DFT results

## K3CaHP2O8 [No. 12]
r2SCAN results
H quadrupolar coupling constant CQ (absolute value): 0.019 MHz
max. NQR freq. (H): 0.019 MHz
principal EFG component Vzz at the P site: 1.49 ×10²¹ V/m²
asymmetry parameter of the electric field gradient at P: 0.50

## SrAsSe3 [No. 14]
r2SCAN+rVV10 results
As quadrupolar coupling constant CQ (absolute value): 7.85 MHz
max. NQR freq. (As): 4.38 MHz

## SrMg3Au3 [No. 176]
r2SCAN results
Mg quadrupolar coupling constant CQ (absolute value): 6.90 MHz
max. NQR freq. (Mg): 2.06 MHz

## Sc2MgS [No. 166]
r2SCAN results
Mg quadrupolar coupling constant CQ (absolute value): 8.70 MHz
max. NQR freq. (Mg): 2.61 MHz
principal EFG component Vzz at the S site: 0.80 ×10²¹ V/m²
asymmetry parameter of the electric field gradient at S: 0.00
S quadrupolar coupling constant CQ (absolute value): 1.35 MHz
max. NQR freq. (S): 0.674 MHz

## La2MgGaSe5 [No. 36]
r2SCAN+rVV10 results
Ga quadrupolar coupling constant CQ (absolute value): 21.8 MHz
max. NQR freq. (Ga): 11.2 MHz

## KZnInSe3 [No. 11]
r2SCAN+rVV10 results
Zn quadrupolar coupling constant CQ (absolute value): 3.68 MHz
max. NQR freq. (Zn): 1.01 MHz
principal EFG component Vzz at the In site: 5.76 ×10²¹ V/m²
asymmetry parameter of the electric field gradient at In: 0.20
In quadrupolar coupling constant CQ (absolute value): 108 MHz
max. NQR freq. (In): 17.9 MHz

## BaGeF6 [No. 166]
r2SCAN results
Ge quadrupolar coupling constant CQ (absolute value): 4.77 MHz
max. NQR freq. (Ge): 0.795 MHz
principal EFG component Vzz at the F site: 11.8 ×10²¹ V/m²
asymmetry parameter of the electric field gradient at F: 0.29

## MnAlO(PO4) [No. 14]
r2SCAN+U results
Al quadrupolar coupling constant CQ (absolute value): 5.46 MHz
max. NQR freq. (Al): 1.58 MHz
principal EFG component Vzz at the P site: 1.25 ×10²¹ V/m²
asymmetry parameter of the electric field gradient at P: 0.12

## Ca4SbS2 [No. 63]
r2SCAN+rVV10 results
S quadrupolar coupling constant CQ (absolute value): 2.65 MHz
max. NQR freq. (S): 1.34 MHz

## Cs5NbS4Br2 [No. 38]
r2SCAN+rVV10 results
Br quadrupolar coupling constant CQ (absolute value): 28.8 MHz
max. NQR freq. (Br): 14.7 MHz

## Ni8AlGe2 [No. 71]
r2SCAN results
Ge quadrupolar coupling constant CQ (absolute value): 9.32 MHz
max. NQR freq. (Ge): 1.45 MHz

## Ba2ZnGa [No. 160]
r2SCAN+rVV10 results
Ga quadrupolar coupling constant CQ (absolute value): 1.21 MHz
max. NQR freq. (Ga): 0.604 MHz